DFT results

| Compound | Space group | Functional | net magnetization [μ_B/atom] |
|---|---|---|---|
| C3MoV3 | I-43m, no. 217 | DFT-r2SCAN | 0.00 |
| Lu2MgZrN4 | I4/mmm | DFT-r2SCAN | 0.00 |